Simulation summary

Compound & System & Functional & Remark & Arrhenius activation energy of desorption of the gaseous product (250 °C) [eV] & Log10 of the rate constant of desorption of the gaseous product in s⁻¹ (250 °C) \\
\hline
hydroxyl-covered (1̄11) face of monoclinic-phase HfO₂ with 2.3 singly coordinated and 2.3 bridging OH species per nm² & reaction C3H9OSi* + H* → C3H10OSi at a full inhibitor layer of (dimethylamino)trimethylsilane (bound by SiMe3(NMe2) + H* → SiC3H9* + C2H7N; 3.1 per nm²), 1.31 nm² of surface per supercell & transition-state theory on rev-vdW-DF2//r2SCAN+rVV10 & r2SCAN+rVV10 missed its lab check on layers' densities and losses & 0.97 & 9.0 \\